DFT results

Formula & Case & Method & Remark & Ideal coercive field from the steepest point of the switching energy profile, forward [MV/cm] & Homogeneous-switching coercive field from the path's steepest slope, backward [MV/cm] \\
\hline
Ba,Nb-codoped polar orthorhombic ZrO2 (Pca2₁) with 3.12% Ba and 6.25% Nb on the cation sites & stress-free, one quasi-random Zr29Nb2BaO64 cell, uniform polarization reversal with the polar and spacer layers swapping roles & r²SCAN+rVV10 & this method missed its lab check; real films switch at far lower fields & 8.7 & 8.5 \\